First-principles data

Calculations on the reaction Zr* + 4 F* + 2 NMe3(g) → Zr vacancy + ZrF4(NMe3)2(g) at a top Zr atom (originally bonded to 6 F; already out on the surface, 6.4 Å from its lattice site) on fluorinated (-111)-oriented slab of monoclinic ZrO2 with 18.0 × 10¹⁴ fluorine atoms per cm² (rebuilt surface, 1.33 nm² simulation cell) with rev-vdW-DF2//r2SCAN+rVV10 (remark: not checked against measurements; the surface has many rebuilt forms, and lower ones may exist; the surface is metastable, as it has a lower form) yield an energy of the overall reaction per atom removed of 0.14 eV.

With RPBE//r2SCAN+rVV10, we obtain for the reaction Ga* + 3 F* + 3 HBr(g) → GaBr3(g) + 3 HF(g) at the added Ga atom (originally bonded to 6 F) on GaF3(01-12) with one added GaF3 unit (simulation cell with a 2.01 nm² cross-section parallel to the surface) (remark: r2SCAN+rVV10 missed its lab check on which materials etch) an energy of the overall reaction per atom removed of -0.56 eV.

Calculations on the etch reaction TiO2(s) + 4 Htfac(g) → Ti(tfac)4(g) + 2 H2O(g) (tfac = trifluoroacetylacetonate) of TiO2 (bulk) [I41/amd] with HSE06-D3(BJ)//r2SCAN+rVV10 (remark: only r2SCAN+rVV10 has a lab check's verdict) yield an energy of the overall reaction per atom removed of 0.93 eV.

Calculations on the reaction Hf* + 4 F* + 2 CO(g) → Hf vacancy + HfF4(CO)2(g) at a top Hf atom (originally bonded to 6 F) on amorphous HfOF2 (a-HfOF2) (simulation cell with a 1.39 nm² cross-section parallel to the surface) with RPBE//r2SCAN+rVV10 (remark: not checked against measurements; one site of one small amorphous model) yield an energy of the overall reaction per atom removed of 0.61 eV.

With RPBE//r2SCAN+rVV10, we obtain for the reaction Pb* + 2 F* + 2 PMe3(g) → Pb vacancy + PbF2(PMe3)2(g) at a top Pb atom (originally bonded to 7 F) on β-PbF2 (111) surface (simulation cell with a 1.35 nm² cross-section parallel to the surface) (remark: not checked against measurements; the vacancy's form may be peculiar to r2SCAN+rVV10) an energy of the overall reaction per atom removed of 2.16 eV.

Calculations on the etch reaction InF3(s) + 2 NMe3(g) → InF3(NMe3)2(g) of bulk InF3 [R-3c] with HSE06-D3(BJ)//r2SCAN+rVV10 (remark: only r2SCAN+rVV10 has a lab check's verdict) yield an energy of the overall reaction per atom removed of 0.41 eV.

With RPBE//r2SCAN+rVV10, we obtain for the etch reaction MgCl2(s) + 2 SMe2(g) → MgCl2(SMe2)2(g) of MgCl2 (bulk) [R-3m] (remark: only r2SCAN+rVV10 has a lab check's verdict) an energy of the overall reaction per atom removed of 0.28 eV.

With r2SCAN+rVV10, we obtain for the reaction Cu* + HCl(g) + TMEDA(g) → Cu vacancy holding 1 H + CuCl(TMEDA)(g) (TMEDA = tetramethylethylenediamine) at a top Cu atom (originally bonded to 1 O) on pristine Cu2O(111) surface (simulation cell with a 1.24 nm² cross-section parallel to the surface) (remark: not checked against measurements; its electronic state is in doubt) an energy of the overall reaction per atom removed of -0.71 eV.

Calculations on the reaction Cu* + Cl* + H(Me2amd)(g) → Cu vacancy + Cu(Me2amd)(g) + HCl(g) (Me2amd = N,N'-dimethylacetamidinate) at a top Cu atom (originally bonded to 3 Cl) on (110) facet of CuCl (simulation cell with a 1.60 nm² cross-section parallel to the surface) with HSE06-D3(BJ)//r2SCAN+rVV10 (remark: r2SCAN+rVV10 missed its lab check on which materials etch; the whole slab distorted, so it may not be the real surface) yield an energy of the overall reaction per atom removed of 3.95 eV.

Calculations on the reaction Ba* + 2 F* + HCOOH(g) → Ba vacancy + BaF(HCOO)(g) + HF(g) at a top Ba atom (originally bonded to 7 F) on (111) facet of BaF2 (simulation cell with a 1.48 nm² cross-section parallel to the surface) with ωB97M-V//r2SCAN+rVV10 (remark: r2SCAN+rVV10 missed its lab check on which materials etch) yield an energy of the overall reaction per atom removed of 5.89 eV.

With HSE06-D3(BJ)//r2SCAN+rVV10, we obtain for the etch reaction NiF2(s) + 2 HBr(g) → NiBr2(g) + 2 HF(g) of NiF2 (bulk) [P42/mnm] (remark: only r2SCAN+rVV10 has a lab check's verdict) an energy of the overall reaction per atom removed of 1.72 eV.

Calculations on the etch reaction ScF3(s) + THF(g) → ScF3(THF)(g) of ScF3 (bulk) [Pm-3m] with RPBE//r2SCAN+rVV10 (remark: only r2SCAN+rVV10 has a lab check's verdict) yield an energy of the overall reaction per atom removed of 1.38 eV.

With ωB97M-V//r2SCAN+rVV10, we obtain for the reaction Ca* + 2 Htfac(g) → Ca vacancy holding 2 H + Ca(tfac)2(g) (tfac = trifluoroacetylacetonate) at a top Ca atom (originally bonded to 5 O) on pristine CaO(100) surface (simulation cell with a 1.37 nm² cross-section parallel to the surface) (remark: r2SCAN+rVV10 missed its lab check on which materials etch) an energy of the overall reaction per atom removed of -0.77 eV.

With HSE06-D3(BJ)//r2SCAN+rVV10, we obtain for the etch reaction HfF4(s) + DME(g) → HfF4(DME)(g) (DME = 1,2-dimethoxyethane) of HfF4 (bulk) [C2/c] (remark: only r2SCAN+rVV10 has a lab check's verdict) an energy of the overall reaction per atom removed of 1.13 eV.

With ωB97M-V//r2SCAN+rVV10, we obtain for the reaction Hf* + 4 F* + 4 Zn(C2H5)2(g) → Hf vacancy + Hf(C2H5)4(g) + 4 ZnF(C2H5)(g) at a top Hf atom (originally bonded to 6 F) on HfF4(-111) (1.78 nm² cell) (remark: r2SCAN+rVV10 missed its lab check on which materials etch) an energy of the overall reaction per atom removed of 7.85 eV.

With ωB97M-V//r2SCAN+rVV10, we obtain for the reaction Y* + 3 F* + H2(g) → Y vacancy + YHF2(g) + HF(g) at a top Y atom (originally bonded to 3 O and 3 F) on fluorinated bixbyite Y2O3(111) with 3.1 F/nm² (simulation cell with a 1.94 nm² cross-section parallel to the surface) (remark: r2SCAN+rVV10 missed its lab check on which materials etch) an energy of the overall reaction per atom removed of 11.30 eV.

Calculations on the reaction Al* + 3 F* + Hhfac(g) → Al vacancy + AlF2(hfac)(g) + HF(g) at a top Al atom (originally bonded to 6 F) on sixfold-coordinated site on the α-AlF3 (01-12) surface (simulation cell with a 1.92 nm² cross-section parallel to the surface) with RPBE//r2SCAN+rVV10 (remark: r2SCAN+rVV10 missed its lab check on which materials etch) yield an energy of the overall reaction per atom removed of 2.67 eV.

With RPBE//r2SCAN+rVV10, we obtain for the reaction Sn* + 4 F* + 4 SiBr4(g) → Sn vacancy + SnBr4(g) + 4 SiFBr3(g) at a top Sn atom (originally bonded to 6 F) on (001) facet of SnF4 (simulation cell with a 1.65 nm² cross-section parallel to the surface) (remark: r2SCAN+rVV10 missed its lab check on which materials etch) an energy of the overall reaction per atom removed of -2.42 eV.

With r2SCAN+rVV10, we obtain for the etch reaction Ni(s) + 2 HCl(g) + 2 PMe3(g) → NiCl2(PMe3)2(g) + H2(g) of Ni bulk crystal [Fm-3m] (remark: another spin state is close in energy) an energy of the overall reaction per atom removed of -2.29 eV.

With r2SCAN+rVV10, we obtain for the reaction Zr* + 4 F* + HBr(g) → ZrF3Br(g) + HF(g) at the added Zr atom (originally bonded to 6 F) on β-ZrF4(100) slab with one ZrF4 unit added (simulation cell with a 1.54 nm² cross-section parallel to the surface) (remark: this method missed its lab check on which materials etch) an energy of the overall reaction per atom removed of 2.21 eV.

Calculations on the etch reaction 1/2 Al2O3(s) + 3 HCl(g) + DME(g) → AlCl3(DME)(g) + 1.5 H2O(g) (DME = 1,2-dimethoxyethane) of Al2O3 (bulk) [R-3c] with ωB97M-V//r2SCAN+rVV10 (remark: only r2SCAN+rVV10 has a lab check's verdict) yield an energy of the overall reaction per atom removed of 0.11 eV.

With rev-vdW-DF2//r2SCAN+rVV10, we obtain for the etch reaction Fe(s) + Hhfac(g) → Fe(hfac)(g) + 0.5 H2(g) of Fe bulk crystal [Im-3m] (remark: only r2SCAN+rVV10 has a lab check's verdict; another spin state is close in energy) an energy of the overall reaction per atom removed of 2.86 eV.

Calculations on the reaction Mn* + 2 Cl* + 2 N2H4(g) → Mn vacancy + MnCl2(N2H4)2(g) at a top Mn atom (originally bonded to 5 Cl) on (10-14) facet of MnCl2 (simulation cell with a 1.58 nm² cross-section parallel to the surface) with HSE06-D3(BJ)//r2SCAN+rVV10 (remark: not checked against measurements) yield an energy of the overall reaction per atom removed of 0.75 eV.

Calculations on the reaction In* + 3 F* + iPrOH(g) → In vacancy + InF2(OiPr)(g) + HF(g) at a top In atom (originally bonded to 3 O and 3 F) on fluorinated bixbyite In2O3(111) with 3.4 F/nm² (simulation cell with a 1.78 nm² cross-section parallel to the surface) with r2SCAN+rVV10 (remark: this method missed its lab check on which materials etch) yield an energy of the overall reaction per atom removed of 6.78 eV.

With HSE06-D3(BJ)//r2SCAN+rVV10, we obtain for the reaction Ni* + 2 Cl* + H2(g) → NiHCl(g) + HCl(g) at the added Ni atom (originally bonded to 4 Cl) on NiCl2(10-14) with one added NiCl2 unit (1.44 nm² cell) (remark: r2SCAN+rVV10 missed its lab check on which materials etch; its electronic state is in doubt) an energy of the overall reaction per atom removed of 2.91 eV.

With RPBE//r2SCAN+rVV10, we obtain for the reaction Ge* + 4 HCOOH(g) → Ge vacancy holding 4 H + Ge(HCOO)4(g) at a top Ge atom (originally bonded to 5 O) on bare rutile GeO2(110) (1.43 nm² cell) (remark: r2SCAN+rVV10 missed its lab check on which materials etch; sensitive to the slab's thickness) an energy of the overall reaction per atom removed of -0.35 eV.

Calculations on the reaction Ca* + 2 F* + 2 H(Me2amd)(g) → Ca vacancy + Ca(Me2amd)2(g) + 2 HF(g) (Me2amd = N,N'-dimethylacetamidinate) at a top Ca atom (originally bonded to 7 F) on (111) facet of CaF2 (simulation cell with a 1.52 nm² cross-section parallel to the surface) with rev-vdW-DF2//r2SCAN+rVV10 (remark: r2SCAN+rVV10 missed its lab check on which materials etch) yield an energy of the overall reaction per atom removed of 6.64 eV.

With HSE06-D3(BJ)//r2SCAN+rVV10, we obtain for the reaction Cr* + 3 F* + Hhfac(g) → Cr vacancy + CrF2(hfac)(g) + HF(g) at a top Cr atom (originally bonded to 5 F) on CrF3(01-12) at its fivefold site (1.27 nm² cell) (remark: r2SCAN+rVV10 missed its lab check on which materials etch; includes a rearrangement of the surface) an energy of the overall reaction per atom removed of 5.35 eV.

Calculations on the etch reaction PdCl2(s) + 2 CF3COOH(g) → Pd(CF3COO)2(g) + 2 HCl(g) of PdCl2 (bulk) [Pnnm] with RPBE//r2SCAN+rVV10 (remark: only r2SCAN+rVV10 has a lab check's verdict) yield an energy of the overall reaction per atom removed of 1.44 eV.

Calculations on the reaction Sr* + 2 F* + 2 HCOOH(g) → Sr vacancy + Sr(HCOO)2(g) + 2 HF(g) at a top Sr atom (originally bonded to 7 F) on SrF2(111) (1.29 nm² cell) with rev-vdW-DF2//r2SCAN+rVV10 (remark: r2SCAN+rVV10 missed its lab check on which materials etch) yield an energy of the overall reaction per atom removed of 5.56 eV.

Calculations on the etch reaction LaF3(s) + NH3(g) → LaF2(NH2)(g) + HF(g) of LaF3 (bulk) [P-3c1] with rev-vdW-DF2//r2SCAN+rVV10 (remark: only r2SCAN+rVV10 has a lab check's verdict) yield an energy of the overall reaction per atom removed of 5.46 eV.

With ωB97M-V//r2SCAN+rVV10, we obtain for the etch reaction LaCl3(s) + 3 CH3COOH(g) → La(CH3COO)3(g) + 3 HCl(g) of LaCl3 (bulk) [P63/m] (remark: only r2SCAN+rVV10 has a lab check's verdict) an energy of the overall reaction per atom removed of 3.26 eV.